Computed values

When a parallel bilayer of H-WTe2 midway between AbA BcB and AbA CaC stacking (atomic planes listed from the bottom, A/B/C for anions and a/b/c for cations) is calculated with rev-vdW-DF2 (remark: not checked against measurements; sensitive to the choice of valence shells), the energy relative to AbA BcB stacking is 21.51 meV per unit cell and the interlayer spacing between the facing atomic planes is 3.607 Å.